When an O atom (neighbours Ga at 1.86 Å (which has 4 O), Zn at 1.98 Å (4 O), Zn at 2.24 Å (4 O), In at 2.25 Å (5 O); 2.43 Å from the defect) at an O vacancy (charge +2; the missing O was bonded to 2 In, 1 Ga and 1 Zn; nearest metals Ga at 2.1 Å, In at 2.4 Å, Zn at 2.6 Å, In at 2.8 Å and Zn at 3.2 Å) in glassy InGaZnO4 (smeared by 1 eV, energy axis anchored to the peak position measured for ZnO) is calculated with r2SCAN with a full core hole (remark: such values missed their lab check; a learned potential made the glass; includes a lasting rearrangement of the glass), the O K-edge XANES onset energy at σ = 0.25 Mb is 532.03 eV, the spectral centroid Ec of the oxygen K-edge absorption in the range 528 to 548 eV is 538.28 eV, the O K-edge NEXAFS peak position (1st of 3) is 534.8 eV, the photon energy of O K-edge absorption peak 2 of 3 is 540.9 eV and the O K-edge XANES peak position (peak 3 of 3) is 544.5 eV.